{"formula": "WMoPt2", "sg": "No. 6", "case": "Re_Mo (next to 2 Mo, 8 Pt and 2 W), 1 out of 8", "xc": "DFT (r2SCAN)", "DOS within ~0.4 eV of E_F [states/eV per atom]": 0.725}
{"formula": "YPd2Si", "sg": "Pnma", "xc": "hybrid DFT (HSE06)", "DOS within ~0.4 eV of E_F [states/eV per atom]": 0.296}
{"formula": "YNi2Zn", "sg": "No. 51", "case": "Pd_Ni (11-fold site), doped with 6.25% palladium", "xc": "BEEF-vdW", "DOS within ~0.4 eV of E_F [states/eV per atom]": 0.702}
{"formula": "Y3AlN", "sg": "No. 63", "case": "(110) slab, t_film = 13.6 Å", "xc": "DFT (LDA)", "DOS within ~0.4 eV of E_F [states/eV per atom]": 0.822}
{"formula": "Nb5Se4", "sg": "No. 87", "case": "Pt_Nb (12-fold site), doped with 10% platinum", "xc": "DFT (r2SCAN)", "DOS within ~0.4 eV of E_F [states/eV per atom]": 0.499}
{"formula": "Mg2YSnN", "sg": "No. 123", "case": "v_N[0], 30-site supercell", "xc": "DFT (r2SCAN)", "DOS within ~0.4 eV of E_F [states/eV per atom]": 0.181}
{"formula": "MgSc6Ir5", "sg": "No. 71", "xc": "DFT (r2SCAN)", "DOS within ~0.4 eV of E_F [states/eV per atom]": 0.337}
{"formula": "Zr2Ta2WC5", "sg": "No. 8", "case": "Hf_Zr (site 2 of 2), 1 out of 6", "xc": "DFT (PBEsol)", "DOS within ~0.4 eV of E_F [states/eV per atom]": 0.296}